[LAK on r2SCAN geometries] amorphous form of InGaZnO4, O atom (bonded to 1 In and 3 Ga; 2.99 Å from the defect) at an O vacancy (charge +2; the missing O was bonded to 1 In, 2 Ga and 1 Zn; nearest metals Ga at 2.2 Å, Ga at 2.2 Å, In at 2.3 Å, Zn at 2.7 Å and In at 3.3 Å) (remark: such values missed their lab check; a learned potential made the glass): quadrupole coupling C_Q of ¹⁷O = 2.85 MHz